## amorphous In2O3, O atom (bonded to 3 In; 2.55 Å from the defect) at an O vacancy holding two H (charge +2; as one H on metal and a hydroxyl; the missing O was bonded to 4 In; nearest metals In at 1.9 Å, In at 2.2 Å, In at 2.3 Å, In at 2.5 Å and In at 3.7 Å)
LAK on r2SCAN geometries results
remark: such values missed their lab check; a learned potential made the glass
NQCC C_Q for ¹⁷O: 4.33 MHz

## amorphous In-Ga-Zn oxide (In:Ga:Zn = 4:2:3), In atom (bonded to 6 O; 3.95 Å from the defect) at interstitial H (charge +1; as a hydroxyl; nearest metals In at 2.6 Å, In at 2.6 Å, In at 2.7 Å, Ga at 2.8 Å and In at 3.0 Å)
r2SCAN results
remark: such values missed their lab check, which had only other elements; a learned potential made the glass
¹¹⁵In C_Q: -168 MHz
asymmetry parameter of the nuclear quadrupole interaction: 0.02

## amorphous In-Ga oxide (In:Ga = 1:1), O atom (bonded to 2 In and 2 Ga; 3.50 Å from the defect) at interstitial H (charge -1; as a hydroxyl; nearest metals Ga at 2.5 Å, Ga at 2.5 Å, Ga at 2.5 Å, In at 2.5 Å and Ga at 3.1 Å)
r2SCAN results
remark: such values missed their lab check; a learned potential made the glass; metals trap two of the electrons, and in HSE06 such forms are almost never as stable as charge +1; includes a lasting rearrangement of the glass
NQCC C_Q for ¹⁷O: 2.87 MHz
asymmetry parameter of the nuclear quadrupole interaction: 0.57

## cleavage of the Si–O bond by HCl in water for the Si(OH)3-OSi(OH)3 cluster model of SiO2, 3 extra explicit H2O, [preassociated etchant] = 1 M, associative mechanism
PBE0-D3(BJ)/SMD//B3LYP-D4 results
remark: this method missed its lab check
ΔG‡ at 25 °C (maximum rise in G from the reactants or any prior minimum): 92.5 kJ mol⁻¹
log10 of the reaction rate per bond in 1/s from the Eyring equation at 25 °C with the preassociated etchant complex at 1 M: -3.4

## H2S/graphene (one molecule, free-standing sheet, one C6 ring missing, 6 rim C replaced by O), at the equilibrium physisorption geometry
r2SCAN+rVV10 results
distance between the center of mass and the sheet midplane: 2.39 Å
in-plane radial distance r of the center of mass from the defect center: 0.01 Å
angle between the line from the molecule's S to the mean of its H and the normal that points away from the sheet: 180 degrees
Bader charge of the molecule: 0.01 e
minimum molecule–sheet distance d(H_mol–O_sheet): 2.40 Å
longest S-H bond length in the molecule: 1.341 Å

## cyclo[CH2CHCHCHCHCHCHCH]* + O* → cyclo[CCHCH2CHCHCHCHCH]* + OH* on Cu(111)
r2SCAN+rVV10//rev-vdW-DF2 results
remark: not checked against measurements
ΔE_r (each adsorbed species calculated separately): 0.23 eV

## gas-phase ion-pair formation e⁻ + IrCp(CO)(CNMe) → IrCp(CO)⁺ + CNMe⁻ (as loosely held pieces) + e⁻, CNMe: methyl isocyanide
PBE0-D3(BJ)//ωB97X-D3(BJ) results
remark: not checked against measurements
0 K thermochemical limit for the reaction: 10.37 eV

## O vacancy in a stack of orthorhombic Hf0.5Zr0.5O2 between W(001) electrodes with 6.0 more O per nm², in orthorhombic Hf0.5Zr0.5O2, 4.6 Å from the outermost electrode plane at interface 1, site coordinated by 2 Hf and 1 Zr, 7.5×10¹³ cm⁻²
HSE06 results
remark: one site in one model; not checked against measurements
formation energy at the metal gate Fermi level, chemical potential from O2 molecules: 5.38 eV
ΔE(O at this site → O interstitial inside the metal electrode), negative if downhill: 5.66 eV
ΔE_seg of O from this site to the nearer interface (negative = favourable): 1.50 eV

## (2×1) phase of H-covered Si(001), reaction AsH3(g) + H* → AsH2* + H2(g) (exchange with a surface group; the two bonds swap partners) at a surface Si atom, periodic surface cell, 2.36 nm²
rev-vdW-DF2//r2SCAN+rVV10 results
remark: not checked against measurements
transition-state energy relative to the adsorbed state: 1.90 eV
transition-state energy relative to the separated reactants: 1.70 eV
reverse activation energy from the adsorbed products: 2.17 eV
effective energy barrier including the desorption step (largest climb from any state to any later state): 1.90 eV

## In-Ga-O in the amorphous phase (In:Ga at. ratio 1:2), In atom (bonded to 6 O; 3.87 Å from the defect) at interstitial H (charge -1; as H on metal; nearest metals In at 1.8 Å, Ga at 1.9 Å, Ga at 3.2 Å, In at 3.3 Å and Ga at 3.7 Å)
r2SCAN results
remark: such values missed their lab check, which had only other elements; a learned potential made the glass; usually not the lowest form at this charge
¹¹⁵In C_Q: 165 MHz
asymmetry parameter of the nuclear quadrupole interaction: 0.77

## In-Zn-O in the amorphous phase (In:Zn at. ratio 1:1), O atom (neighbours In at 2.12 Å (which has 6 O), In at 2.13 Å (6 O), In at 2.15 Å (6 O), In at 2.57 Å (5 O)), undefected host, quenched structure no. 2, broadening width 1 eV, energies corrected to reproduce the experimental peak in ZnO
r2SCAN with half a core hole results
remark: not checked against measurements; a learned potential made the glass
peak absorption cross section at the oxygen K edge (1st peak out of 2): 0.97 Mb
σ_abs at O K-edge peak 2 of 2: 1.12 Mb

## ordered Hf0.5Zr0.5O2 [Pc, #7], H-F pair (H_i–F_O), polar orthorhombic phase, Hf and Zr in alternate (001) planes, charge +1, spin 1/2, on the O site with 1 Hf and 2 Zr at a mean 2.11 Å, about C1 symmetry, nucleus: Hf with 7 O at 2.04 to 2.27 Å, 3.22 Å from the atom with the most spin
r2SCAN on HSE06 geometries results
remark: hardly checked against measurements for such a metal; this charge is never the stable one; the isotropic part lacks core polarization
isotropic hyperfine coupling constant of ¹⁷⁷Hf: -12.7 MHz
¹⁷⁷Hf dipolar HFC A_dip (A∥ = A_iso + 2A_dip): 2.98 MHz

## Si dangling bond (back-bonded to two Ge and one Si) near the HfO2/SiO2/Si0.75Ge0.25(001) interface with Si0.75Ge0.25 strained to Si, 0.6 Å into the Si0.75Ge0.25 from interface 4, the lower (001) face of Si0.75Ge0.25 against SiO2, total charge 0, reaction: Si• + HF → Si-F + H
r2SCAN results
remark: one path at one site in one model; a route with other bond changes is lower; the released atom ends up bonded, not free; not checked against measurements
energy at the top of the minimum-energy path relative to the unreacted neutral dangling bond and isolated HF: 1.38 eV

## diniobium nitride [P-31m, #162], Al replacing Nb (Al_Nb), rich limits from the elemental reference phases or the onset of spontaneous vacancy formation, neglecting secondary compound phases
RPBE on r2SCAN geometries results
remark: not checked against measurements
solution energy of Al under Nb-rich conditions, relative to bulk Al: 1.23 eV
solution energy of Al under N-rich conditions, relative to bulk Al: 0.01 eV

## isolated Ar⁰–Sn⁰ atom pair, lowest-lying state found, central collision (b = 0), energy in the centre-of-mass frame
scalar-relativistic MP2 results
remark: not checked against measurements
minimum internuclear distance at a collision energy of 1 eV: 2.335 Å
minimum internuclear distance at a collision energy of 3 eV: 2.051 Å
minimum internuclear distance at a collision energy of 10 eV: 1.728 Å
minimum internuclear distance at a collision energy of 30 eV: 1.435 Å
minimum internuclear distance at a collision energy of 100 eV: 1.109 Å
minimum internuclear distance at a collision energy of 300 eV: 0.833 Å

## tantalum-doped SnO2 (P42/mnm) with [Ta_Sn] = 8.6×10²⁰ cm⁻³ (3.12% of that sublattice), neutral dopants in a periodic supercell, undoped r2SCAN lattice parameters, without SOC
LAK on r2SCAN geometries results
remark: not checked against measurements
n/N_D: 1

## a-InGaZnO4 functionalized with OH at 6.9 groups/nm², surface Zn atom (bonded to 3 O, and to F of the adsorbate; 1.2 Å below the adsorbate-free surface's top heavy atom) beside reacted MoF6 (turned into F6MoO (with O from the slab, on In and Zn)), adsorbed at an areal density of 0.86/nm²
HSE06 ΔSCF on r2SCAN+rVV10 geometries results
remark: its lab check passed, but had no case like this; one small patch, and a learned potential made the glass; the surface is metastable, as it has a lower form; its calibration, in a metal, may not carry over; other products may be lower
Zn 2p3/2 BE (vs. E_vac of the adsorbate-free surface, one-point calibration to experiment): 1027.14 eV

## interstitial hydrogen just below the aluminum-terminated (001) surface of θ-phase CuAl2, 9.6 H/nm² adlayer (7 per cell), weakest-bound atom placed in its most stable position 2.15 to 5 Å beneath the surface, all others adsorbed
rev-vdW-DF2 results
remark: this method missed its lab check on pure metals
relative energy vs. surface H: 0.40 eV

## adsorbate-free Ir(111), surface Ir atom (bonded to 9 Ir, and to C of the adsorbate; 0.1 Å above the adsorbate-free surface's top heavy atom) beside intact adsorbed acetylacetone (enol), adsorbed at an areal density of 0.98/nm²
RPBE ΔSCF on r2SCAN+rVV10 geometries results
remark: its lab check passed, but had no case like this
E_B(Ir 4f7/2) (E_F = 0, calibrated to one experimental line): 60.39 eV
Ir 4f7/2 relative binding energy (substrate line set to zero): -0.41 eV

## wurtzite Al0.75Sc0.25N doped with 8.33% La on the cation sites, film orientation (0001), biaxial strain +3%, one Al32Sc12La4N48 SQS, switching path: uniform, via layered hexagonal
r2SCAN+rVV10 results
transition-state cell volume normalised by the number of cation sites: 22.54 Å3
c/a ratio at the transition state: 1.335
calculated E_gap (at the transition state): 1.83 eV

## gaseous CuCp(C2Me2), name: (2-butyne)(cyclopentadienyl)copper
binary-encounter-Bethe (BEB) theory on Hartree-Fock orbitals with an ωB97M-V threshold results
remark: not checked against measurements; Hartree-Fock's electronic state may differ from DFT's
total electron-impact ionization cross section at 50 eV: 20.3 Å²
total electron-impact ionization cross section at 70 eV: 22.1 Å²
total electron-impact ionization cross section at 100 eV: 22.1 Å²
total electron-impact ionization cross section at 200 eV: 18.5 Å²
total electron-impact ionization cross section at 500 eV: 11.6 Å²
total electron-impact ionization cross section at 1000 eV: 7.20 Å²

## bond scission in CH3CHC* yielding CH2CHC* + H* on Si-terminated HfSi(210) (axes chosen so that b < c < a)
rev-vdW-DF2 results
remark: not checked against measurements
ΔE_r (each adsorbed species calculated separately): 0.10 eV

## bare W(110) substrate, ordered monolayer of the carboxylic acid C3H6O2 (R-COOH → RCOO* + ½ H2, R = ethyl)
BEEF-vdW on rev-vdW-DF2 geometries results
remark: not checked against measurements; a small difference, which magnifies errors
grafting energy per additional molecule between grafting densities of 4.04 and 4.72 nm⁻² (negative = favourable): -2.6 eV

## non-crystalline Zn2SiO4, reaction Zn-O + H2O → Zn-OH + H-O of one molecule with one Zn-O bond, at one 2.09 Å bond picked for a low product, with the attacked Zn bonded to 4 O, and the leaving O to 1 Si and 2 Zn at angles of 97° and 137° to the bond
r2SCAN on r2SCAN+rVV10 geometries results
remark: the same calculation in r2SCAN+rVV10 missed its lab check on reaction energies; a learned potential made the glass; other bonds change too; the search is unsure in glasses with a metal; includes a settling of the glass itself
energy change on reaction, starting from the free gas and the gas-free glass (negative when favoured): -1.35 eV

## Zr-doped In2O3 (Ia-3, 6.25% of In sites substituted, 1.9×10²¹ cm⁻³), neutral dopants periodically arranged on sites of symmetry 2 with 6-fold oxygen coordination, undoped lattice constants from r2SCAN, SOC omitted
HSE06 on r2SCAN geometries results
remark: this method missed its lab check; another form is close in energy, and other methods may prefer it
calculated change in E_g with doping (host-like valence edge to host-like conduction edge): 0.052 eV

## Sb_3 on 2D hexagonal BN (monolayer), minimum-energy piled-up or vertical arrangement
r2SCAN+rVV10 results
shortest intracluster Sb–Sb distance: 2.70 Å
shortest interatomic distance to N in the surface: 3.66 Å
cluster charge by Bader (QTAIM) partitioning: 0.03 e
Hirshfeld-partitioned net spin moment on the supported cluster: 0.9 μB
cluster–substrate binding energy excluding the relaxation of the detached cluster (positive = bound): 0.35 eV

## wurtzite CoO(0001) with 5.7 bridging OH per nm² (a model of cobalt's native oxide), reaction Hacac → acac* + H* (by O-H scission; Hacac = acetylacetone (enol)), 1.40 nm² cell, gas at 10 Pa
transition-state theory on r2SCAN+rVV10 results
remark: this method missed its lab check on sticking probabilities; a higher saddle may lie on the way; the product can fall back, so it assumes a further step that takes 1 s; the saddle may be that of another motion
log10 of net reaction events per site per second at 150 °C, disregarding competing reactions: 4.4
log10 of net reaction events per site per second at 250 °C, disregarding competing reactions: 3.3
log10 of net reaction events per site per second at 350 °C, disregarding competing reactions: 0.6
log10 of net reaction events per site per second at 450 °C, disregarding competing reactions: -1.4

## Y-doped m-ZrO2 (P21/c, 12.5% cation substitution, charge-compensating vacancies at 3.12% of O sites, dopants sequentially filling neighboring cation planes normal to the polar-phase b axis), Zr28Y4O62 supercell, zero stress
HSE06 on r2SCAN+rVV10 geometries results
remark: not checked against measurements; the polar phase is strongly distorted
energy above the polar orthorhombic phase (Pca2_1): -26.1 meV per formula unit

## reaction SiH3N(CH3)2* → N(CH3)2* + SiH3* on Si-terminated IrSi(011) (axes b < a < c) precovered with 3.8 PF3 per nm², cell cross-section 1.57 nm^2
r2SCAN+rVV10//rev-vdW-DF2 results
remark: the same calculation in rev-vdW-DF2 missed its lab check on clean surfaces' barriers; only an estimate, as no saddle converged
activation barrier relative to the adsorbed reactant: 1.66 eV
apparent activation energy relative to the gas-phase reactant: 0.74 eV

## aqueous conversion of [Zn(NCS)(H2O)5]⁺ (octahedral, singlet, ligand bound by 1 N) to [Zn(NCS)(H2O)3]⁺ (tetrahedral, singlet, ligand bound by 1 N), balanced by liquid water; ligand, in any protonation state: thiocyanate
LC-ωPBE-D3(BJ)/SMD//B3LYP-D4 with no outer waters results
remark: not checked against measurements
standard Gibbs energy change (ΔG°, 25 °C): 1.1 kJ mol⁻¹

## MoP (20-23) twin boundary (WC type)
r2SCAN results
remark: not checked against measurements
GBE: 1.232 J/m²
interface excess volume per area: 0.20 Å

## sinoite (disilicon dinitride oxide), N-B pair (N_O–B_Si), net charge +2 e
r2SCAN results
remark: such values missed their lab check; the ground state's spin is unsure
N 1s E_B(defective) − E_B(pristine) in the initial-state picture for an atom 0.8 Å from the defect centre: 4.36 eV
initial-state ΔE_B(N 1s), defective minus perfect crystal, for a single atom 2.0 Å from the defect centre (lower signed value of 2 site types there): 1.98 eV
initial-state N 1s core-level binding energy shift relative to the pristine crystal for an atom 2.0 Å from the defect center (higher value of 2 inequivalent site types at that distance): 4.43 eV
N 1s E_B(defective) − E_B(pristine) in the initial-state picture for an atom 2.1 Å from the defect centre: 1.66 eV
O 1s E_B(defective) − E_B(pristine) in the initial-state picture for an atom 3.3 Å from the defect centre: 1.35 eV
N 1s E_B(defective) − E_B(pristine) in the initial-state picture for an atom 3.4 Å from the defect centre: 0.98 eV